DFT results

According to r2SCAN+rVV10, Pt6Si5(001) [P21/m]/TiS2(0001) [P-3m1] has a shortest nearest-neighbour distance across the interface of 2.35 Å and an interface dipole of -0.612 eV.